Computed values

Q: What does r2SCAN+rVV10 give for Y₂CaSrSe₄ (P2/m, No. 10)?
A: The λ_dip (reflectance) is 550 nm and the reflectivity at the dip is 5 %.